Simulation summary

| crystal | symmetry | system | functional | remark | result |
|---|---|---|---|---|---|
| zircon (ZrSiO$_{4}$) | - | fluorine–vacancy defect pair (FO–VZr), charge 0, spin 1/2, about C1 symmetry, nucleus: O with 1 Si at 1.63 Å and 2 Zr at 2.13 to 2.29 Å, 2.84 Å from the atom with the most spin | PBEsol on HSE06 geometries | this charge is never the stable one | ¹⁷O Fermi contact term -2.73 MHz; anisotropic ¹⁷O hyperfine coupling constant b (A∥ = a + 2b) -5.30 MHz; net spin within the atom's Voronoi cell 0.032 electrons |
| Ru at the W(001)/TiN(001) coincidence interface | - | minimum-energy site, areal solute density 1/0.80 nm⁻², commensurate 8:9 surface cells, θ = 45°, ε(TiN) = -0.2%, -0.2% | r2SCAN meta-GGA | an idealized interface, with no sites tried inside the TiN | minimum Ru-N distance from the solute 2.48 angstrom; minimum Ru-Ti distance from the solute 2.50 angstrom; minimum Ru-W distance from the solute 2.54 angstrom; Bader charge of solute Ru -0.73 e; Voronoi volume of the Ru solute 15.9 Å³ |
| amorphous In-Ga oxide (In:Ga = 1:2) | - | O atom (neighbours Ga at 1.91 Å (which has 5 O), In at 2.14 Å (5 O), In at 2.16 Å (5 O)), defect-free, quenched sample 5, 1 eV broadening, energy scale calibrated to ZnO's measured peak | r²SCAN with a full core hole | such values missed their lab check; a learned potential made the glass | O K-edge absorption onset at a cross section of 0.25 Mb 531.60 eV; normalized first moment of the O K-edge XAS spectrum over 528–548 eV 538.23 eV; X-ray absorption peak energy E$_{p}$ (O K edge, 1st of 2 peaks) 533.2 eV; energy of the 2nd of 2 peaks in the O K-edge XANES 536.0 eV |
| H/Si(110) at a coverage of one H on every top-layer Si atom | - | etch step (*Si)(*SiH)Si(OH)2 + H2O(g) → (*SiH)Si(OH)3 + *SiH (H2O breaking the Si-Si back bond; once the site has reacted with 1 H2O), lateral cell size: 1.25 nm² | HSE06-D3(BJ)//r²SCAN+rVV10 | not checked against measurements | energy of adsorption before reaction (negative = favourable) -0.47 eV; ΔE (separated reactants → product) -1.37 eV |
| nickel monosilicide | Pnma, no. 62 | oxygen in an interstitial position ($\mathrm{O_{i}}$), p(H$_{2}$O) = p(H$_{2}$) = 1 bar, assuming no compound formation | RPBE on rescaled r²SCAN geometries | not checked against measurements | log10 of the oxygen solubility (atoms per host atom) at 100 °C -36.7; log10 of the oxygen solubility (atoms per host atom) at 400 °C -21.3; log10 of the oxygen solubility (atoms per host atom) at 800 °C -14.0 |
| InAl3P4 | P-43m | Cd on Al's site, an ordered alloy | HSE06 hybrid DFT | not checked against measurements | most positive stable charge state 1 e; lowest thermodynamically stable charge state -1 e |
| monolayer AlGaSe$_{2}$Te in the α-In$_{2}$Se$_{3}$ structure (bottom to top: Se-Al-Te-Ga-Se) | - | polar initial geometry, 4-coordinated metal lower and 6-coordinated metal upper, then relaxed | r2SCAN meta-GGA | not checked against measurements; the polar form is unstable; another form is lower than the polar one | lattice constant 3.871 angstrom; height difference h between the uppermost and lowermost atomic planes 6.61 angstrom; middle anion height relative to the mean metal height, up positive 0.361 angstrom; out-of-plane 2D polarisation (positive upwards) -11.81 pC/m; step in the planar-averaged electrostatic potential, upper vacuum minus lower -1.334 V |
| β-ZrF4(100) | - | reaction Zr(CH3COO)* + 3 F* → Zr vacancy + ZrF3(CH3COO)(g) at a top Zr atom (originally bonded to 6 F), 1.54 nm² cell | r²SCAN+rVV10 | not checked against measurements | desorption energy of the etching product 4.24 eV |
| wurtzite BeO | P63mc | B on Be's site, net spin 0 μB at charge -3 and 1 μB at charge -4, in a metastable form at charge -4 | DD-r²SCAN | the same atoms are lower as another defect; an unsure charge correction; one vibration describes it poorly; such barriers missed their lab check, and real ones can be far lower | ΔE$_{b}$ for electron capture, q = -3 (classical, from potential energy curves along the configuration coordinate) 0.06 eV; Marcus barrier for electron capture in charge state -3 0.07 eV |
| the gas-phase insertion TaF5 + SiCl2 → Ta(SiCl2F)F4 | - | - | ωB97M-V//ωB97X-D3(BJ) | this method missed its lab check on transition metals' reaction enthalpies | free enthalpy of reaction Δ$_{r}$G at 200 °C and 1 bar -16.0 kJ/mol; free enthalpy of reaction Δ$_{r}$G at 300 °C and 1 bar 0.7 kJ/mol; free enthalpy of reaction Δ$_{r}$G at 400 °C and 1 bar 17.3 kJ/mol |
| first intermediate in the aqueous cleavage of the Si-C bond of SiF3-CH3 (a cluster model of a low-k organosilicate) by water | - | 6 further explicit waters, in pure water, associative path; at this point: adduct | B3LYP-D4/C-PCM | - | d(Si–C) for the bond to the leaving group 1.856 angstrom; length of the new Si-O bond 1.737 angstrom; new bond–leaving group bond angle 121 degrees |
| amorphous phase of In-Ga-Zn-O with 4:1:1 cation stoichiometry | - | In atom (with a share of the trapped electrons; neighbours O at 2.07, 2.10 and 2.19 Å; nearest metal In at 2.66 Å; 1.47 Å from the defect) at an O vacancy (charge 0; the missing O was bonded to 3 In; nearest metals In at 1.5 Å, In at 2.3 Å, In at 2.8 Å, In at 3.8 Å and In at 3.9 Å) | HSE06 ΔSCF on r²SCAN geometries | not checked against measurements; a learned potential made the glass; includes a lasting rearrangement of the glass | In 3d chemical shift in binding energy, referenced to the average of all In sites in the defect-free film -0.07 eV |
| Mo(110)/amorphous Al$_{2}$O$_{3}$/Mo(110) with an excess of 6.2 O atoms nm⁻² | - | O atom (bonded to 1 Al at 1.78 Å, 2 Mo at 2.02 to 2.15 Å and 1 La at 2.35 Å; bonded to the added La; 1.4 Å outside the electrode's outer plane) at La on Mo's site (0.6 Å outside the electrode's outer plane) in a stack | r2SCAN meta-GGA | one small model of the interface; the stack has a lower, rebuilt form | oxygen net charge from Bader partitioning of the ground-state density -1.40 e |
| diamond (carbon) | - | silicon–hydrogen defect pair ($\mathrm{Si_{C}}$–$\mathrm{H_{i}}$), spin magnetic moments of 0 and 1 μB in charge states +1 and 0, respectively, metastable in charge state +1 | HSE06 hybrid DFT | the pair isn't bound at some charges; such energies were too low in their lab check | vertical optical emission energy, conduction band to defect, charge +1 before capture 1.24 eV; vertical photoionization energy for electron emission from charge state 0 4.03 eV; E$_{em}$^vert (h⁺ capture, initial q = 0) 1.27 eV; vertical optical transition energy for hole ionization at q = +1 4.06 eV |
| rutile (titanium dioxide) | - | aluminum–magnesium defect pair (AlTi–MgTi), charge 0, spin 1/2, about C1 symmetry, nucleus: Ti with 6 O at 1.79 to 2.23 Å, 2.23 Å from the atom with the most spin | HSE06 hybrid DFT | a lower, rearranged state exists | atomic d spin population ρ$_{d}$ (PAW sphere) -0.004 electrons |
| interstitial H near the β-Ga$_{2}$O$_{3}$(010)/a-SiO$_{2}$ interface | - | 5.3 Å into the β-Ga2O3 from interface 2, bonded to 1 O at charge +1, bonded to 1 O at charge -1, Fermi level at the VBM of β-Ga2O3, against H2 molecules | HSE06 hybrid DFT | one site in one model; the H stays a proton, with its electrons on the stack's own atoms; not checked against measurements | E^f (q = -1) 5.36 eV |
| Ge dangling bond (backed by two Ge and one Si) with added SH near the interface of SiO2 on relaxed Si0.25Ge0.75(001) | - | Si$_{0.25}$Ge$_{0.75}$ side of interface 2, d = 0.5 Å | r2SCAN meta-GGA | one site in one model; shallow levels aren't counted; a lower structure may be missing; its depth differs with its charge | stable charge state for E$_{F}$ from E$_{V}$ to E$_{C}$ in Si$_{0.25}$Ge$_{0.75}$ 0.00 e |
| gas-phase oxidative addition Ir(C$_{2}$H$_{4}$)(acac) + SiH$_{2}$Cl$_{2}$ → Ir(SiH$_{2}$Cl)(C$_{2}$H$_{4}$)(acac)Cl | - | acac: acetylacetonate | PW6B95-D3(BJ)//ωB97X-D3(BJ) | the same calculation in ωB97M-V missed its lab check on transition metals' reaction enthalpies | H(products) − H(reactants) at 298 K -188.8 kJ/mol |
| amorphous ternary oxide containing gallium and zinc in a mole ratio of 1 to 2 | - | Zn atom (bonded to 4 O; 3.91 Å from the defect) at interstitial H (charge +1; as a hydroxyl; nearest metals Ga at 2.4 Å, Zn at 2.4 Å, Zn at 2.5 Å, Zn at 2.9 Å and Zn at 3.0 Å) | LAK on r²SCAN geometries | such values missed their lab check; a learned potential made the glass; includes a lasting rearrangement of the glass | ⁶⁷Zn NMR quadrupolar coupling parameter C_Q 28.8 MHz |
| Si4O5N2 on Si(001) | - | Si atom (bonded to 3 Si at 2.37 to 2.45 Å; 3.2 Å from the defect's centre; 0.8 Å into the Si from the interface) at an O vacancy with added F (charge -1; 2.1 Å into the amorphous Si4O5N2 from the interface) in a stack | HSE06 ΔSCF | atoms' shifts narrowly missed their lab check; one small model of the interface; the frozen core made Si's shifts 12% too large in test molecules | XPS binding-energy shift of Si 2p from the same atom's defect-free value -2.36 eV |
| hafnium oxide | Pca2$_{1}$, no. 29 | fluorine–zirconium defect pair (FO–ZrHf), charge 0, spin 1/2, on the O site with 3 Hf at a mean 2.10 Å, about C1 symmetry, nucleus: O with 2 Hf at 2.01 to 2.09 Å and 1 Zr at 2.20 Å, 2.2 Å from the atom with the most spin | DD-PBE0 on HSE06 geometries | the electron may be partly the host's own | ¹⁷O Fermi contact term -4.14 MHz; anisotropic ¹⁷O hyperfine coupling constant b (A∥ = a + 2b) -4.52 MHz; oxygen-17 quadrupole coupling constant (QCC) 1.85 MHz; net spin within the atom's Voronoi cell 0.059 electrons |
| Ho-substituted polar orthorhombic Hf$_{0.5}$Zr$_{0.5}$O$_{2}$ with Ho on 12.5% of cation sites and 3.12% of the O sites vacant to compensate it | - | zero external stress, one Hf$_{14}$Zr$_{14}$Ho$_{4}$O$_{62}$ SQS supercell, one domain, index 1 for the long axis and 3 for the polar axis, pointing along P relative to fluorite | r2SCAN meta-GGA | not checked against measurements | second-order elastic constant C11 323 GPa; second-order elastic constant C22 378 GPa; second-order elastic constant C33 382 GPa; second-order elastic constant C23 130 GPa; second-order elastic constant C13 108 GPa; second-order elastic constant C12 138 GPa |
| gaseous Ti(NEt2)4⁻ | - | doublet, anion of: tetrakis(diethylamido)titanium | ωB97X-D3(BJ) | - | ZPE 15.068 eV |
| HfO$_{2}$ film on the Si(001) substrate | - | O atom (bonded to 2 Hf at 1.96 to 1.99 Å with an angle of 128°; 4.0 Å from the defect's centre; 2.4 Å into the amorphous HfO2 from the interface) at an O vacancy (charge 0; 3.2 Å into the amorphous HfO2 from the interface) in a stack | HSE06 ΔSCF | atoms' shifts narrowly missed their lab check; one small model of the interface | O 1s core-level shift with respect to the mean binding energy in the interior of a-HfO$_{2}$ without the defect -0.42 eV |
| amorphous In2O3 | - | In atom (bonded to 4 O; 2.69 Å from the defect) at interstitial H (charge -1; as a hydroxyl; nearest metals In at 2.7 Å, In at 2.8 Å, In at 2.9 Å, In at 3.2 Å and In at 3.7 Å) | r2SCAN meta-GGA | such values missed their lab check, which had only other elements; a learned potential made the glass; metals trap two of the electrons, and in HSE06 such forms are almost never as stable as charge +1 | indium-115 quadrupolar coupling C_Q 164 MHz; electric-field-gradient (EFG) asymmetry η 0.87 |
| clean tantalum (110) surface | - | reaction Cl* + SiMe3* → SiMe3Cl (ligand's removal by a reducing agent's fragment; following SiMe3Cl → SiMe3* + Cl*; the grafted Si is bonded to three Ta of the surface), 1.23 nm² simulation cell | rev-vdW-DF2//r²SCAN+rVV10 | not checked against measurements; its electronic state is in doubt | reverse barrier height with respect to the products in their adsorbed state 0.13 eV |
| C diffusion along the Σ7 (0001) twist grain boundary in hcp Ru | - | - | RPBE | the same calculation in r2SCAN missed its lab check | energy of substitutional C above the most favourable C configuration there 1.85 eV; excess energy of C on an interstitial site over the most favorable C configuration there 0.00 eV |
| otherwise hydrogen-covered germanium (001)-(2×1) surface | - | reaction BCl2* + H* → BCl* + HCl(g) (elimination from an adsorbed fragment; the group's Cl leaves with the other site's H, and its B atom bonds to that site) at the two atoms of one dimer (Ge-BCl2 and Ge-H), 2.56 nm² simulation cell | rev-vdW-DF2//r²SCAN+rVV10 | not checked against measurements | activation barrier 2.22 eV |
| P-4m2 InAlP$_{2}$ doped with 1.4×10²¹ cm⁻³ Sn (12.5% of the Al sites) | - | long-range-ordered alloy, regularly spaced neutral dopants, constrained to the pristine r2SCAN cell, no SO coupling | r2SCAN meta-GGA | not checked against measurements; its carriers are neither clearly free nor bound | computed bandgap shift upon doping, measured between the host-like band edges -0.018 eV |
| cubic SrTiO3 (Pm-3m) with Ge on 3.7% of the Ti sites (6.2×10²⁰ cm⁻³) | - | periodic array of neutral dopants, at the undoped r2SCAN lattice, no spin-orbit coupling | r2SCAN meta-GGA | the same calculation in HSE06 missed its lab check | computed bandgap shift upon doping, measured between the host-like band edges 0.015 eV |
| a Ga vacancy near the interface of SiO2 on the polar faces of Al0.25Ga0.75N | - | 0.8 Å into the Al0.25Ga0.75N from interface 1, the metal face, (0001), of Al0.25Ga0.75N against SiO2, at a site bonded to 3 N + 1 O | TASK | one site in one model; shallow levels aren't counted; the defect moves or rebonds away from this site; includes a wider rearrangement of the stack | thermodynamically stable charge state for E$_{F}$ at the Al$_{0.25}$Ga$_{0.75}$N valence band maximum 3 e; stable charge state for the Fermi level at the Al$_{0.25}$Ga$_{0.75}$N conduction band minimum -3 e |
| HF$_{2}$⁻-driven scission of the Si–P bond of Si(OH)$_{3}$–PH$_{2}$, a cluster model of P-doped silicon, in aqueous solution | - | 3 additional explicit water molecules, 1 M etchant, associative mechanism | B3LYP-D4/C-PCM | this method missed its lab check | ΔG at 25 °C from the lower to the upper of the two points defining the ωB97M-V barrier 52.7 kJ/mol |